First-principles data

Formula & Space group & Case & Functional & Remark & Result & experiment \\
\hline
Mn2VC2 & No. 63 & - & r2SCAN meta-GGA & - & ρ_calc 6.35 g/cm3; cohesion energy 5.42 eV/atom; DOS(EF) 0.403 per eV per atom & - \\
Sr3BrCl5(11-2) slab & No. 12 & - & r2SCAN+rVV10 & perhaps lowered by a distortion & E_surf 0.37 J/m^2 & - \\
IrRhBi2SrBa3O10 & No. 5 & - & r2SCAN meta-GGA & - & ΔEf -1.93 eV/atom & - \\
Hf15CaO31 & No. 1 & - & r2SCAN meta-GGA & - & cell volume per atom 12.0 Å³ per atom & - \\
magnesium bismuthate & No. 62 & - & r2SCAN meta-GGA & - & cell volume per atom 13.7 Å³ per atom & - \\
δ-Sb2Te(01-13) slab & - & - & r2SCAN+D4 & - & E_surf 0.43 J/m^2 & - \\
Cs2Ba3Mo3Re2O20 & I41/a & - & r2SCAN meta-GGA & - & ΔEf -2.46 eV/atom & - \\
In3BiO6 & No. 206 & carriers: electrons & HSE06 with spin-orbit coupling where it matters, at 300 K & - & conduction-band DOS effective mass from HSE06 1.07 mₑ & - \\
Sr3Ge2Sb4 & No. 7 & - & r2SCANh & - & magnetization M 0.00 μB per atom & - \\
BaLu2Hf4S12 & C2/m & - & DD-RSH-CAM with spin-orbit coupling & - & theoretical DD-RSH-CAM direct–fundamental gap difference Eg,dir − Eg 0.53 eV & - \\
Bi2CuAc & No. 139 & - & r2SCAN+rVV10 & - & modulus of rigidity 25 GPa; modulus of elasticity 67 GPa & - \\
AlFe3Si5 & No. 35 & - & r2SCAN meta-GGA & - & bulk modulus K 186 GPa & - \\
Sn2Ca2SeS3 & No. 139 & - & r2SCAN+rVV10 & - & bulk modulus K 60 GPa & - \\
AlZr3Ge2Te3 & Pmmn & (001) surface & RPBE & on (001), nearest to Te and Zr & RPBE energy barrier for dissociative chemisorption of H2(g) 1.95 eV; ETS for H2 dissociation in RPBE 1.95 eV; final-state energy EFS for H2 dissociation (adjacent fragments, RPBE) 1.53 eV & - \\
calcite-type strontium carbonate & No. 167 & - & r2SCAN+U & - & modulus of rigidity 22 GPa; modulus of elasticity 59 GPa & SrCO3 (strontianite (aragonite type), Pnma): shear modulus = 32 GPa (single crystal, 298 K, from single-crystal stiffnesses, Brillouin spectroscopy) \\
GaBaC3 & No. 191 & - & r2SCAN+rVV10 & - & ΔEf -0.31 eV/atom & - \\